Calculated properties

Compound, Space group, Case, Method, Result
cubic Co1 Fe1 Sb1, No. 216, elements: metals, DFT (r2SCAN), ΔE for the lowest-energy site swap of two unlike atoms 1.01 eV
tetragonal H1 Rh2 Ru12 Si16 Tc2, No. 107, NSP calculation, DFT (r2SCAN), formation energy from the elements -0.56 eV atom⁻¹
triclinic Ag15 Al16 Br1 S8 Se24, No. 1, -, r2SCANh, density ρ 4.66 g cm⁻³; E_compound − E_competing phases 35 meV/atom
monoclinic Ba15 Cd1 O24 Pt8, No. 6, -, DFT (r2SCAN), magnetic moment per atom 0.00 μB per atom
tetragonal Al1 Cs1 Te2, No. 122, Be at the Al position, "the study of a defect (r2SCAN+rVV10, against HSE06's band edges, with one trapped carrier's self-interaction removed)", dopant formation energy at mid-gap 0.08 eV
MnTi3O6, R-3, -, DFT (r2SCAN), magnetic moment per atom 0.00 μB per atom
monoclinic Ag1 Mo3 O10, No. 13, -, r2SCAN+U, formation energy from the elements -1.63 eV atom⁻¹
cubic Ge8 Nb8 Rh7 Ru1, No. 216, -, DFT (r2SCAN), density ρ 8.49 g cm⁻³; E_compound − E_competing phases 31 meV/atom; E_coh per atom 5.89 eV atom⁻¹; total density of states (TDOS) at EF 0.42 per eV per atom